Simulation summary

tetragonal AlMnGe in I4mm, in the MnAlSi lattice by PET-OMat-S (machine-learned potential) (remark: without LO-TO splitting) -> highest-frequency Γ mode without LO–TO splitting 428 cm⁻¹
tetragonal PtS in P42/m, +0.75% biaxial strain parallel to (001) by r²SCAN -> frequency of the lowest Γ-point optical mode (negative values denote imaginary frequencies) 78.32 cm⁻¹
tetragonal GaRbO2 in I-42d by WC -> calculated bandgap 3.04 eV
orthorhombic InAgSeS in I212121 by LDA -> ω_max(Γ) of the simulation cell 308.8 cm⁻¹
tetragonal Al2Pd3 in I4/mmm by RPA@r2SCAN -> ΔH_f -0.86 eV/atom
orthorhombic Cd3Mg2S4Se in Imm2, +1.5% biaxial strain parallel to (001) by r2SCAN-L -> strain energy per atom 1.594 meV per atom, mean biaxial stress (tension positive) 0.634 GPa
rhombohedral Ca2BaSeO6 in R-3 by GGA-PBEsol (remark: doubtful) -> hole conductivity effective mass (directional harmonic mean) 3.137 m0
tetragonal Zn2AuY3 in P4/mmm by HISS -> average volume per atom 23.1 Å^3/atom
orthorhombic InRbCsBr5 in Pmmm by SevenNet-l3i5 (machine-learned potential) (remark: doubtful: the cell and its end members may not have kept one structure) -> energy of mixing ΔE_mix (reference states: Cs2InBr5 and Rb2InBr5, both in space group P4/mmm) -0.183 meV per atom
monoclinic La6Sb2Bi3As in C2 by HSE -> calculated bandgap 0.00 eV
orthorhombic AlScN2 in Cmmm by PET-OMat-S+D3(BJ) (machine-learned potential) -> ω_max(Γ) of the simulation cell 772.7 cm⁻¹
rhombohedral Sn2Ge3SiN8 in R3m, uniaxially strained by +1.5% along [0001] by r²SCAN -> frequency of the lowest Γ-point optical mode (negative values denote imaginary frequencies) 117.4 cm⁻¹, direction-averaged lattice contribution to the thermal conductivity at room temperature 10.38 W/mK, κ_L (⊥ c, 300 K) 11.14 W/mK, average lattice thermal conductivity of the isotopically pure crystal at room temperature 10.57 W/mK
rhombohedral AlIn3Cd2O8 in R-3m by GGA-PBEsol -> frequency of the lowest Γ-point optical mode (negative values denote imaginary frequencies) 86.41 cm⁻¹
tetragonal W3TaHf4Si4 in I-42m, -2.25% biaxial strain parallel to (001) by MACE-MPA-0 (machine-learned potential) (remark: without LO-TO splitting) -> highest-frequency Γ mode without LO–TO splitting 358 cm⁻¹
cubic InRh2Ru in Fm-3m by r²SCAN -> mass per unit volume 11.11 g cm⁻³, mean nearest-neighbour (NN) spacing 2.735 Å, lattice constant a 6.317 Å, mean Ru-site bond distance (CN = 8) 2.735 Å
ScGe in Cmcm, +4.5% shear strain between [001] and [100] by HSE -> calculated bandgap 0.00 eV
orthorhombic ZrHf3 in Pmm2 by SOGGA -> calculated bandgap 0.00 eV
orthorhombic Ru4La2Si3GeN2 in Amm2 by LDA (remark: doubtful: it includes the strain energy of another functional's geometry) -> energy of mixing ΔE_mix (reference states: LaRu2Si2N and LaRu2Ge2N, both in space group I4/mmm) 2.279 meV per atom
Pt2Cu2AsPS4 in Cm by vdW-DF3-opt1 -> N(E) within ~0.2 eV of E_F 0.091 states/eV per atom
MgCd3SeTe3 in Pmm2, -1% uniaxial strain along [010] by r²SCAN -> strain energy per atom 0.427 meV per atom, uniaxial stress (+ tensile, − compressive) -0.419 GPa
triclinic InPOS3 in P1 by GGA-PBEsol -> elastic-constant Debye temperature T_D 223.8 K
trigonal Al2Pt2Ir in P-3m1, 20 GPa by vdW-DF-cx -> N(E) within ~0.2 eV of E_F 0.220 states/eV per atom
tetragonal NbLaGe in P4/nmm by HSE -> N(E) within ~0.2 eV of E_F 0.617 states/eV per atom
Mg3In2Se6 in R3 by HSE -> calculated bandgap 1.99 eV
HfNbAg in P4/nmm by HSE03 -> calculated bandgap 0.00 eV
Rb3Li2I5 in Immm by HISS -> average volume per atom 38.5 Å^3/atom
tetragonal InAlMn2 in P4/mmm by GGA-PBEsol -> magnetic moment 1.27 μ_B/atom
C in Fd-3m, +1.12% shear strain between [001] and [110] by r2SCAN+D3(BJ)-ATM -> strain energy per atom 1.303 meV per atom, τ 6.635 GPa
cubic NiCoSrBaO6 in F-43m by PET-OMat-S (machine-learned potential) -> compression modulus 125 GPa
rhombohedral Cd2YSbO6 in R3, in the YCd2BiO6 lattice by HSE -> frequency of the lowest Γ-point optical mode (negative values denote imaginary frequencies) 80.53 cm⁻¹
monoclinic PdSc5 in C2/m by r²SCAN -> frequency of the lowest Γ-point optical mode (negative values denote imaginary frequencies) 88.05 cm⁻¹
tetragonal Au4MnHf in P4/mmm, 4 GPa by MACE-MPA-0 (machine-learned potential) -> average volume per atom 17.5 Å^3/atom